B2H6 adsorbed on bare GaN(10-10), coverage 1.01 per nm², reacted: 1 of its B on 1 N, 1 of its H on 1 Ga, rearranged, and in the adsorbate 1 B-H bond opened by r2SCAN+rVV10 (remark: not checked against measurements; other products may be lower) -> reactive adsorption energy E_ads vs. gas-phase adsorbate (more negative = stronger binding) -2.11 eV
GeH4/m-HfO2(001) (clean surface), coverage 0.95 per nm², reacted: split into GeH3 (on O) and H (on Hf), 1 Ge-H bond opened by rev-vdW-DF2//r2SCAN+rVV10 (remark: not checked against measurements; the surface is metastable, as it has a lower form; other products may be lower) -> reactive adsorption energy E_ads vs. gas-phase adsorbate (more negative = stronger binding) -0.76 eV
atomic N adsorbed on chlorinated α-Al2O3(0001), with 5.1 terminal Cl and 5.1 bridging OH per nm², coverage 0.73 per nm², reacted: NHCl (with HCl from the surface, on Al) by RPBE-D3//r2SCAN+rVV10 (remark: not checked against measurements; other products may be lower) -> reactive adsorption energy E_ads vs. gas-phase adsorbate (more negative = stronger binding) -2.09 eV
MeSH adsorbed on bare monoclinic ZrO2(-111), coverage 0.75 per nm², reacted: split into CH3S (on Zr) and H (on O), 1 S-H bond opened by ωB97M-V//r2SCAN+rVV10 (remark: not checked against measurements; other products may be lower) -> reactive adsorption energy E_ads vs. gas-phase adsorbate (more negative = stronger binding) -1.65 eV
CF adsorbate on the (101) surface of α-cristobalite SiO2 bearing 2.4 Me3SiO– and 2.4 OH groups per nm², coverage 0.61 per nm², reacted: C2H3F (with CH3 from the surface, on Si) by RPBE-D3//r2SCAN+rVV10 (remark: not checked against measurements; one of several forms of this termination; other products may be lower) -> reactive adsorption energy E_ads vs. gas-phase adsorbate (more negative = stronger binding) -3.02 eV
SiMe4 adsorbed on hydroxylated bixbyite In2O3(111), with 3.4 bridging OH per nm², coverage 0.56 per nm², reacted: split into SiC3H9 (on O) and CH3O (with O from the surface, unbound), 1 Si-C bond opened by RPBE-D3//r2SCAN+rVV10 (remark: not checked against measurements; electrons probably enter the slab's conduction band, so it's sensitive to the cell and method; other products may be lower) -> reactive adsorption energy E_ads vs. gas-phase adsorbate (more negative = stronger binding) -0.63 eV
SiHCl3 adsorbed on the hydroxylated (0001) surface of wurtzite ZnO with 5.6 bridging OH per nm², coverage 0.92 per nm², reacted: split into SiHCl2 (on O) and Cl (on Zn), 1 Si-Cl bond opened by ωB97M-V//r2SCAN+rVV10 (remark: not checked against measurements; the slab has an unscreened polarization field; other products may be lower) -> reactive adsorption energy E_ads vs. gas-phase adsorbate (more negative = stronger binding) -3.31 eV
HBr adsorbed on the clean Cu(110) surface, coverage 0.93 per nm², reacted: split into Br (on Cu) and H (on Cu), 1 Br-H bond opened by r2SCAN+rVV10 (remark: this method missed its lab check) -> reactive adsorption energy E_ads vs. gas-phase adsorbate (more negative = stronger binding) -2.19 eV
Cl2 adsorbed on bare rutile-phase SnO2(110), coverage 0.78 per nm², reacted: split into Cl (on O) and Cl (on Sn), 1 Cl-Cl bond opened by RPBE-D3//r2SCAN+rVV10 (remark: not checked against measurements; depends on the slab's thickness; other products may be lower) -> reactive adsorption energy E_ads vs. gas-phase adsorbate (more negative = stronger binding) -1.00 eV
MoF6 on bare C-type (bixbyite) Y2O3(111), coverage 0.52 per nm², reacted: split into MoF5 (on O and Y) and F (on Y), 1 Mo-F bond opened by ωB97M-V//r2SCAN+rVV10 (remark: not checked against measurements; other products may be lower) -> reactive adsorption energy E_ads vs. gas-phase adsorbate (more negative = stronger binding) -3.88 eV
SiH2(NEt2)2 adsorbed on bare Pt(111), coverage 0.60 per nm², reacted: split into SiC8H20N2 (on Pt) and 2 × H (on Pt), 2 Si-H bonds opened by rev-vdW-DF2 (remark: the same calculation in r2SCAN+rVV10 missed its lab check; other products may be lower) -> reactive adsorption energy E_ads vs. gas-phase adsorbate (more negative = stronger binding) -4.22 eV
SiH2Cl2 adsorbed on hydroxylated MgO(111), with 13.1 bridging OH per nm², coverage 1.09 per nm², reacted: split into SiH2 (on O) and 2 × Cl (unbound), 2 Si-Cl bonds opened by r2SCAN+rVV10 (remark: not checked against measurements; other products may be lower) -> reactive adsorption energy E_ads vs. gas-phase adsorbate (more negative = stronger binding) -1.00 eV
MoCl5 adsorbed on bare rutile TiO2(110), coverage 0.87 per nm², reacted: split into MoCl3 (on O and Ti) and 2 × Cl (on Ti), 2 Mo-Cl bonds opened by rev-vdW-DF2//r2SCAN+rVV10 (remark: not checked against measurements; depends on the slab's thickness; other products may be lower) -> reactive adsorption energy E_ads vs. gas-phase adsorbate (more negative = stronger binding) -2.61 eV
WF6 adsorbed on the clean TiC(100) surface, coverage 0.82 per nm², reacted: split into WF5 (on C and Ti) and F (on Ti), 1 W-F bond opened by r2SCAN+rVV10 (remark: this method missed its lab check; other products may be lower) -> reactive adsorption energy E_ads vs. gas-phase adsorbate (more negative = stronger binding) -2.72 eV
GaEt3 adsorbed on fluorinated β-Ga2O3(010), with 2.9 terminal F and 8.7 bridging F per nm², coverage 0.73 per nm², reacted: split into GaC4H10 (on F) and C2H5 (on Ga), 1 Ga-C bond opened by r2SCAN+rVV10 (remark: not checked against measurements; the surface is metastable, as it has a lower form; other products may be lower) -> reactive adsorption energy E_ads vs. gas-phase adsorbate (more negative = stronger binding) -3.10 eV
SiHCl3 adsorbed on the clean GaAs(110) surface, coverage 0.74 per nm², reacted: split into SiHCl2 (on As) and Cl (on Ga), 1 Si-Cl bond opened by RPBE-D3//r2SCAN+rVV10 (remark: the same calculation in r2SCAN+rVV10 missed its lab check; other products may be lower) -> reactive adsorption energy E_ads vs. gas-phase adsorbate (more negative = stronger binding) -1.04 eV
SiMe3Cl adsorbed on bare tetragonal SrTiO3(001), SrO-ended, coverage 0.83 per nm², reacted: split into SiC3H9 (on O) and Cl (on Sr), 1 Si-Cl bond opened by rev-vdW-DF2//r2SCAN+rVV10 (remark: not checked against measurements; the real surface's reconstruction is left out; other products may be lower) -> reactive adsorption energy E_ads vs. gas-phase adsorbate (more negative = stronger binding) -2.57 eV
HBr adsorbed on bare Si(111), with adatoms and rest atoms (2×2), coverage 0.65 per nm², reacted: split into Br (on Si) and H (on Si), 1 Br-H bond opened by r2SCAN+rVV10 (remark: this method missed its lab check; other products may be lower) -> reactive adsorption energy E_ads vs. gas-phase adsorbate (more negative = stronger binding) -2.72 eV
CoCp(CO)2 adsorbed on a free monolayer of MoS2, with one top S in 16 missing, coverage 0.72 per nm², reacted: split into CoC6H5O (unbound) and CO (on Mo), 1 Co-C bond opened and 1 Co-O bond formed by RPBE-D3//r2SCAN+rVV10 (remark: not checked against measurements; other products may be lower) -> reactive adsorption energy E_ads vs. gas-phase adsorbate (more negative = stronger binding) -0.61 eV
EtSH adsorbed on zinc-blende ZnS(110), with one H2S for each top Zn, a third of them split into SH and H, coverage 0.82 per nm², reacted: its S on 1 Zn, H2S came loose from the slab, and in the surface 1 S-Zn bond opened by rev-vdW-DF2//r2SCAN+rVV10 (remark: not checked against measurements; other products may be lower) -> reactive adsorption energy E_ads vs. gas-phase adsorbate (more negative = stronger binding) -0.48 eV
hexafluorobutadiene adsorbed on bare hexagonal La2O3(0001), coverage 0.83 per nm², reacted: split into 3 × F (on La) and C4F3 (on La and O), 3 C-F bonds opened by RPBE-D3//r2SCAN+rVV10 (remark: not checked against measurements; other products may be lower) -> reactive adsorption energy E_ads vs. gas-phase adsorbate (more negative = stronger binding) -4.59 eV
HBr on amorphous Si3N4 with fluorine at 4.3 per nm² and NH at 4.3 per nm², coverage 0.86 per nm², reacted: split into Br (unbound) and H (on N), 1 Br-H bond opened by r2SCAN+rVV10 (remark: not checked against measurements; one small patch, and a learned potential made the glass; the surface is metastable, as it has a lower form; other products may be lower) -> reactive adsorption energy E_ads vs. gas-phase adsorbate (more negative = stronger binding) -0.61 eV